Compound, Symmetry, Case, Functional, Long-wave refractive index by independent particles, Long-wave birefringence by independent particles
delafossite AgScO2, -, "gap: G0W0, wavelength: 193, thickness: 500", "r²SCAN with independent particles and G0W0's gap, at long wavelengths", 2.20, 0.095
In3O3F2, C2/m, "gap: G0W0, wavelength: 589, thickness: 500", "r²SCAN with independent particles and G0W0's gap, at long wavelengths", 1.74, 0.034